Within DFT-r2SCAN, MnIn₃₀HfO₄₈ (R3̄, No. 148) (remark: the magnetic order is undecided) is found to have a net spin moment of 0.1 μB per atom. Within DFT-r2SCAN, the (140) facet of K₂Pt₈P (Amm2, No. 38) is found to have a workfunction of 4.2 eV. Interstitial H in LiYTe2 (P-3m1) was studied in DFT-r2SCAN, where its binding energy of a single interstitial H atom equals -1.47 eV, its ΔV_rel(H_i) equals -5.4 Å³ and its change in total magnetic moment of the cell on adding one H atom equals 0.00 μB. Within r2SCAN+rVV10, Ag at an interstitial site (Agᵢ) in Hg₂CdTe₂Se (Cmc2₁, No. 36) is found to have a binding energy of a single interstitial Ag atom of -1.25 eV, a ΔV_rel(Ag_i) of 23.5 Å³ and a change in total magnetic moment of the cell on adding one Ag atom of 0.00 μB. Within DFT-r2SCAN, Na₃Ge₃SbSi₂O₁₄ (P321, No. 150) is found to have an enthalpy of formation of -2.2 eV per atom. Within DFT-r2SCAN, ordered NiGe₀.₂₅Si₁.₇₅ (P4̄3m, No. 215) is found to have an enthalpy of formation of -0.3 eV per atom. Within r2SCAN+rVV10, Cs₂Rb₂PdTe₂Cl₂ (Cmmm, No. 65) is found to have a rigidity modulus of 8 GPa and an elastic modulus (E) of 22 GPa. Sr₁₆CrTe₁₅O₆₄ (P2, No. 3) was studied in DFT-r2SCAN, where its enthalpy of formation equals -2.0 eV per atom. SnTeO₄F₂ (P4̄2₁m, No. 113) was studied in DFT-HSE06, where its calculated lowest direct bandgap equals 3.38 eV and its calculated E_gap with SO coupling equals 3.39 eV. The (102) facet of AgCuSe (Cmcm, No. 63) was studied in DFT-r2SCAN, where its surface energy γ equals 0.3 J m-2. Sc₂NiGe₆ (Cmce, No. 64) was studied in DFT-r2SCAN, where its ρ_calc equals 6.19 g/cm^3, its signed distance to the hull of all other phases (positive above) equals 3 meV per atom, its cohesive energy E_c equals 4.48 eV per atom and its DOS at the Fermi level equals 0.21 per eV per atom. Ag₃In₄O₈ (R3̄m, No. 166) was studied in DFT-r2SCAN, where its mean atomic volume equals 14 Å3/atom.